First-principles data

triclinic MgGaScSe2STe (space group P1) | DFT-PBEsol | hole mass (harmonic mean over directions) 1.088 m_e
trigonal Sn2ZrSSe5 (space group P3m1) | DFT-HSE06 (remark: doubtful) | hole mass (harmonic mean over directions) 0.578 m_e
trigonal MgZn5Se4Te2 (space group P31m) | DFT-r2SCAN | hole mass (harmonic mean over directions) 0.326 m_e
CaLaPTe (space group R3m) | DFT-PBEsol | hole mass (harmonic mean over directions) 0.365 m_e | shear modulus (Hill average) 32.66 GPa | Young's modulus (Hill average) 81.73 GPa | elastic constant C11 99.27 GPa | elastic constant C12 30.47 GPa
triclinic C12H10Cl2ZnN2O4 (space group P-1), using the C12H10Cl2HgN2O4 cell parameters | rVV10 | hole mass (harmonic mean over directions) 4.257 m_e
tetragonal Fr2AsOF5 (space group I4mm) | DFT-HSE06 (remark: doubtful) | hole mass (harmonic mean over directions) 2.845 m_e
trigonal barium magnesium tantalum oxide Ba3MgTa2O9 (space group P-3m1), at p = 9 GPa | MS2 (remark: doubtful) | hole mass (harmonic mean over directions) 1.236 m_e
triclinic C4H6N4O3S2 (space group P-1), (100) biaxial strain, ε∥ = -1.5%, ε⊥ = 0 | HSE06+D3(BJ) (remark: doubtful) | hole mass (harmonic mean over directions) 6.287 m_e